Calculated properties

oxygen vacancy with incorporated nitrogen near the interface between amorphous HfO2 and the amorphous InGa3Zn2O8 beneath it, 2.5 Å deep in a-InGa3Zn2O8, measured from interface 1
functional: DFT (r2SCAN)
remark: one site in one model; the glass itself may hold the carrier; includes a wider rearrangement of the stack; its depth differs with its charge; the same calculation in HSE06 missed its lab check
defect level (+4/+1) above EV of a-InGa3Zn2O8: 1.35 eV
defect level (+4/0) above EV of a-InGa3Zn2O8: 1.31 eV

missing O atom near the interface of amorphous Al2O3 with amorphous InGa3Zn2O8, layer: amorphous InGa3Zn2O8, distance from interface 2: 6.5 Å, bonded atoms: 1 Ga + 2 In + 1 Zn
functional: TASK
remark: one site in one model; the glass itself may hold the carrier; a nearby site is lower; a lower state of another sort isn't counted; not converged with the cell's size; a lower structure may be missing; the same calculation in HSE06 missed its lab check
defect level (+2/0) above EV of a-InGa3Zn2O8: 1.99 eV